PtNi3CuAl3 in P4mm | PET-OMat-S (machine-learned potential) | VRH shear modulus G: 58.87 GPa | isotropic Young's modulus in the Voigt–Reuss–Hill (VRH) scheme: 157.9 GPa | elastic modulus C11: 205.1 GPa | elastic modulus C12: 138.8 GPa | elastic modulus C13: 154.3 GPa | elastic modulus C33: 187.2 GPa
MnPt3 in Pm-3m, at the lattice parameters of MnNi3 | PET-OMat-S (machine-learned potential) | VRH shear modulus G: 285.1 GPa | isotropic Young's modulus in the Voigt–Reuss–Hill (VRH) scheme: 770.9 GPa | elastic modulus C11: 1098 GPa | elastic modulus C12: 750.5 GPa | elastic modulus C44: 397.5 GPa | isotropic Poisson ratio (VRH): 0.352
ordered AlAs0.75Sb0.25 in Amm2, at the lattice parameters of Ga4As3Sb | GFN1-xTB (tight binding) | VRH shear modulus G: 22.93 GPa | isotropic Young's modulus in the Voigt–Reuss–Hill (VRH) scheme: 56.62 GPa | isotropic Poisson ratio (VRH): 0.235 | v_L (polycrystal): 4.214 km/s | transverse acoustic velocity v_T in polycrystalline form: 2.481 km/s | Θ_D (elastic): 278.8 K
CoNi2Cu in Cmmm | EAM (force field) | VRH shear modulus G: 75.64 GPa | isotropic Young's modulus in the Voigt–Reuss–Hill (VRH) scheme: 197.3 GPa | isotropic Poisson ratio (VRH): 0.304 | v_L (polycrystal): 5.493 km/s | transverse acoustic velocity v_T in polycrystalline form: 2.913 km/s | Θ_D (elastic): 433.6 K
Cd3Hg2S3Se2 in R3m | Stillinger-Weber (force field) | VRH shear modulus G: 30.06 GPa | isotropic Young's modulus in the Voigt–Reuss–Hill (VRH) scheme: 77.07 GPa | elastic modulus C11: 102.5 GPa | elastic modulus C12: 38.39 GPa | elastic modulus C13: 35.59 GPa | elastic modulus C33: 106.1 GPa
Ti3CN2 in Immm | PET-OMat-S (machine-learned potential) | VRH shear modulus G: 178.6 GPa | isotropic Young's modulus in the Voigt–Reuss–Hill (VRH) scheme: 434.2 GPa | isotropic Poisson ratio (VRH): 0.216 | v_L (polycrystal): 9.750 km/s | transverse acoustic velocity v_T in polycrystalline form: 5.870 km/s | Θ_D (elastic): 903.0 K
CaCdBr4 in C2/m | PBE+D3(BJ) | VRH shear modulus G: 8.54 GPa | isotropic Young's modulus in the Voigt–Reuss–Hill (VRH) scheme: 22.01 GPa
Ga3AlAs3Sb in Pmm2 | PET-OMAD-S (machine-learned potential) | VRH shear modulus G: 34.05 GPa | isotropic Young's modulus in the Voigt–Reuss–Hill (VRH) scheme: 85.50 GPa